First-principles data

| formula | space group | system | functional | remark | overall reaction energy per atom removed [eV] |
|---|---|---|---|---|---|
| HfF4(100) surface | - | reaction Hf* + 4 F* + HI(g) → Hf vacancy + HfF3I(g) + HF(g) at a top Hf atom (originally bonded to 6 F), 1.52 nm² slab cell | HSE06-D3(BJ)//r²SCAN+rVV10 | r2SCAN+rVV10 missed its lab check on which materials etch | 3.45 |
| α-AlF3(01-12) at its fivefold site | - | reaction Al* + 3 F* + 3 HNMe2(g) → Al vacancy + Al(NMe2)3(g) + 3 HF(g) at a top Al atom (originally bonded to 5 F), 1.92 nm² cell | ωB97M-V//r²SCAN+rVV10 | r2SCAN+rVV10 missed its lab check on which materials etch | 8.54 |
| bulk solid YF3 | Pnma | etch reaction YF3(s) + 3 C2H6(g) → Y(C2H5)3(g) + 3 HF(g) | HSE06-D3(BJ)//r²SCAN+rVV10 | only r2SCAN+rVV10 has a lab check's verdict | 12.42 |
| bulk GaF3 | R-3c | etch reaction GaF3(s) + Hacac(g) → GaF2(acac)(g) + HF(g) | ωB97M-V//r²SCAN+rVV10 | only r2SCAN+rVV10 has a lab check's verdict | 1.64 |
| bulk InF3 | R-3c | etch reaction InF3(s) + 3 CH3OH(g) → In(OCH3)3(g) + 3 HF(g) | RPBE//r²SCAN+rVV10 | only r2SCAN+rVV10 has a lab check's verdict | 3.11 |
| bare bixbyite In2O3(111) | - | reaction In* + 3 HCl(g) + THF(g) → In vacancy holding 3 H + InCl3(THF)(g) at a top In atom (originally bonded to 5 O), 1.78 nm² cell | ωB97M-V//r²SCAN+rVV10 | not checked against measurements; the last uptake includes an O atom's return to its site | -2.52 |
| bulk solid LaF3 | P-3c1 | etch reaction LaF3(s) + THF(g) → LaF3(THF)(g) | r²SCAN+rVV10 | - | 3.55 |
| a-Al2O3 with 7.2 F/nm² | - | reaction Al* + 3 F* + SiBr4(g) → Al vacancy + AlF2Br(g) + SiFBr3(g) at a top Al atom (originally bonded to 2 O and 2 F), 1.11 nm² slab cell | rev-vdW-DF2//r²SCAN+rVV10 | r2SCAN+rVV10 missed its lab check on which materials etch; one patch of a glass that a learned potential made; the surface is metastable, as it has a lower form | 2.52 |
| CoCl2(10-14) surface | - | reaction Co* + 2 Cl* + PEt3(g) → Co vacancy + CoCl2(PEt3)(g) at a top Co atom (originally bonded to 5 Cl), 1.49 nm² slab cell | RPBE//r²SCAN+rVV10 | not checked against measurements; another spin state is close in energy | -0.31 |
| δ-ZnCl2(100) | - | reaction Zn* + 2 Cl* + pyridine(g) → Zn vacancy + ZnCl2(py)(g) (py = pyridine) at a top Zn atom (originally bonded to 4 Cl), 1.82 nm² cell | r²SCAN+rVV10 | not checked against measurements | 1.38 |
| F-terminated m-HfO2(-111) (18.3 F nm⁻²) | - | reaction Hf* + 4 F* + 3 Hhfac(g) → Hf vacancy + HfF(hfac)3(g) + 3 HF(g) at a top Hf atom (originally bonded to already come out onto the surface, 6.3 Å from its site, and has 6 F), after surface restructuring, in a cell of 1.31 nm² | rev-vdW-DF2//r²SCAN+rVV10 | r2SCAN+rVV10 missed its lab check on which materials etch; the surface has many rebuilt forms, and lower ones may exist; the surface is metastable, as it has a lower form | 1.99 |
| F-terminated m-HfO2(-111) (18.3 F nm⁻²) | - | reaction Hf* + 4 F* + Al(CH3)3(g) → Hf vacancy + HfF3(CH3)(g) + AlF(CH3)2(g) at a top Hf atom (originally bonded to already come out onto the surface, 6.3 Å from its site, and has 6 F), after surface restructuring, in a cell of 1.31 nm² | ωB97M-V//r²SCAN+rVV10 | r2SCAN+rVV10 missed its lab check on which materials etch; the surface has many rebuilt forms, and lower ones may exist; the surface is metastable, as it has a lower form | 3.04 |
| ZrF4 (β polymorph), (100) surface | - | reaction Zr* + 4 F* + 2 Al(CH3)3(g) → Zr vacancy + ZrF2(CH3)2(g) + 2 AlF(CH3)2(g) at a top Zr atom (originally bonded to 6 F), 1.54 nm² slab cell | HSE06-D3(BJ)//r²SCAN+rVV10 | r2SCAN+rVV10 missed its lab check on which materials etch | 3.64 |
| ZrF4 (β polymorph), (-111) surface | - | reaction Zr* + 4 F* + 4 Hhfac(g) → Zr vacancy + Zr(hfac)4(g) + 4 HF(g) at a top Zr atom (originally bonded to 6 F), 1.80 nm² slab cell | rev-vdW-DF2//r²SCAN+rVV10 | r2SCAN+rVV10 missed its lab check on which materials etch | 1.82 |
| NiCl2(10-14) with one added NiCl2 unit | - | reaction Ni* + 2 Cl* + CH4(g) → NiCl(CH3)(g) + HCl(g) at the added Ni atom (originally bonded to 4 Cl), 1.44 nm² cell | rev-vdW-DF2//r²SCAN+rVV10 | r2SCAN+rVV10 missed its lab check on which materials etch | 2.89 |
| MgCl2(10-14) surface | - | reaction Mg* + 2 Cl* + 2 H2(g) → Mg vacancy + MgH2(g) + 2 HCl(g) at a top Mg atom (originally bonded to 5 Cl), 1.56 nm² slab cell | r²SCAN+rVV10 | this method missed its lab check on which materials etch | 7.29 |
| fluorinated β-Ga2O3(010) with 11.6×10¹⁴ F/cm² | - | reaction Ga* + 3 F* + TMEDA(g) → Ga vacancy + GaF3(TMEDA)(g) (TMEDA = tetramethylethylenediamine) at a top Ga atom (originally bonded to 3 F and 2 O), 1.37 nm² slab cell | r²SCAN+rVV10 | not checked against measurements; the surface is metastable, as it has a lower form | 2.61 |
| ZnF2(110) surface | - | reaction Zn* + 2 F* + HNMe2(g) → Zn vacancy + ZnF(NMe2)(g) + HF(g) at a top Zn atom (originally bonded to 5 F), 1.65 nm² slab cell | r²SCAN+rVV10 | this method missed its lab check on which materials etch | 4.60 |
| clean Cu2O(111) slab | - | reaction Cu* + CH3OH(g) → Cu vacancy holding 1 H + Cu(OCH3)(g) at a top Cu atom (originally bonded to 1 O), 1.24 nm² slab cell | HSE06-D3(BJ)//r²SCAN+rVV10 | r2SCAN+rVV10 missed its lab check on which materials etch; its electronic state is in doubt | 3.75 |
| bulk rhodium | Fm-3m | etch reaction Rh(s) + 2 HCl(g) + CO(g) → RhCl2(CO)(g) + H2(g) | rev-vdW-DF2//r²SCAN+rVV10 | only r2SCAN+rVV10 has a lab check's verdict | 0.86 |
| MgF2(110) surface | - | reaction Mg* + 2 F* + 2 SiCl4(g) → Mg vacancy + MgCl2(g) + 2 SiFCl3(g) at a top Mg atom (originally bonded to 5 F), 1.58 nm² slab cell | ωB97M-V//r²SCAN+rVV10 | r2SCAN+rVV10 missed its lab check on which materials etch | 4.49 |
| fivefold site on the (100) surface of ScF3 | - | reaction Sc* + 3 F* + HI(g) → Sc vacancy + ScF2I(g) + HF(g) at a top Sc atom (originally bonded to 5 F), 1.62 nm² slab cell | RPBE//r²SCAN+rVV10 | r2SCAN+rVV10 missed its lab check on which materials etch; the vacancy's form may be peculiar to r2SCAN+rVV10 | 4.84 |
| bulk solid ZnO | P63mc | etch reaction ZnO(s) + 2 iPrOH(g) → Zn(OiPr)2(g) + H2O(g) | RPBE//r²SCAN+rVV10 | only r2SCAN+rVV10 has a lab check's verdict | 1.20 |
| bulk SnF4 | I4/mmm | etch reaction SnF4(s) + 3 CH4(g) → SnF(CH3)3(g) + 3 HF(g) | ωB97M-V//r²SCAN+rVV10 | only r2SCAN+rVV10 has a lab check's verdict | 3.80 |